DFT results

Cu$_{6}$PtO$_{8}$ (space group Immm) by r2SCAN → shear modulus μ 32 GPa, E 88 GPa
Li$_{10}$Sr$_{5}$Ge$_{4}$SiO$_{20}$ (space group P1) by r2SCAN → shear modulus μ 53 GPa, E 133 GPa